First-principles data

According to r2SCAN, rhombohedral NaY2BiO6 in R3 has a nearest neighbours (Bi–O) of 2.10 Å, a nearest neighbours (Y–O) of 2.20 Å and a nearest neighbours (Na–O) of 2.31 Å.
At the r2SCAN level, YScGe2 in Pmc21 shows a nearest neighbours (Ge–Ge) of 2.61 Å, a nearest neighbours (Y–Ge) of 2.85 Å and a nearest neighbours (Sc–Ge) of 2.88 Å.
At the r2SCAN level, rhombohedral Rb2Pt3NpO12 in R-3m shows a nearest neighbours (Pt–O) of 1.95 Å, a nearest neighbours (Np–O) of 2.00 Å and a nearest neighbours (Rb–O) of 2.99 Å.
At the r2SCAN level, tetragonal La2MnCuAs2O2 in P-4m2 shows a nearest neighbours (La–O) of 2.38 Å, a nearest neighbours (Cu–As) of 2.49 Å and a nearest neighbours (Mn–As) of 2.49 Å.
According to r2SCAN, monoclinic Hf2TiNi2Pd2As4 in Pm has a nearest neighbours (Ni–As) of 2.37 Å, a nearest neighbours (Pd–As) of 2.49 Å, a nearest neighbours (Ti–As) of 2.49 Å and a nearest neighbours (Hf–As) of 2.71 Å.
According to r²SCAN+U, rhombohedral NiPd(BO3)2 in R-3 has a nearest neighbours (B–O) of 1.37 Å, a nearest neighbours (Pd–O) of 2.01 Å and a nearest neighbours (Ni–O) of 2.06 Å.
At the r²SCAN+rVV10 level, rhombohedral FrGeAt3 in R3m shows a nearest neighbours (Ge–At) of 2.84 Å and a nearest neighbours (Fr–At) of 4.27 Å.
At the r²SCAN+rVV10 level, monoclinic Na2PbBiBr8 in P2/m shows a nearest neighbours (Bi–Br) of 2.81 Å, a nearest neighbours (Pb–Br) of 2.83 Å and a nearest neighbours (Na–Br) of 2.84 Å.
At the r²SCAN+rVV10 level, monoclinic K2PbHfTe4 in P2/m shows a nearest neighbours (Hf–Te) of 2.89 Å, a nearest neighbours (Pb–Te) of 3.18 Å and a nearest neighbours (K–Te) of 3.38 Å.
According to r²SCAN+U, BiFeCr2O8 in C2/m has a nearest neighbours (Cr–O) of 1.81 Å, a nearest neighbours (Fe–O) of 1.97 Å and a nearest neighbours (Bi–O) of 2.08 Å.
According to r2SCAN, tetragonal Sc2AuZn in P4/mmm has a nearest neighbours (Sc–Zn) of 2.89 Å and a nearest neighbours (Sc–Au) of 2.92 Å.
According to r2SCAN, trigonal KCrOsO6 in P312 has a nearest neighbours (Os–O) of 1.86 Å, a nearest neighbours (Cr–O) of 1.92 Å and a nearest neighbours (K–O) of 2.74 Å.
At the r2SCAN level, tetragonal MoRh8 in I4/mmm shows a nearest neighbours (Rh–Rh) of 2.63 Å and a nearest neighbours (Mo–Rh) of 2.66 Å.
At the r2SCAN level, tetragonal Pt9CuAl2 in P4/mmm shows a nearest neighbours (Pt–Al) of 2.71 Å, a nearest neighbours (Pt–Cu) of 2.74 Å and a nearest neighbours (Pt–Pt) of 2.74 Å.
According to r²SCAN+rVV10, monoclinic Cs6Br2Cl3F in C2/m has a nearest neighbours (Cs–F) of 3.12 Å, a nearest neighbours (Cs–Cl) of 3.38 Å and a nearest neighbours (Cs–Br) of 3.48 Å.
According to r²SCAN+rVV10, rhombohedral Ba2TeSe in R-3m has a nearest neighbours (Ba–Se) of 3.34 Å and a nearest neighbours (Ba–Te) of 3.47 Å.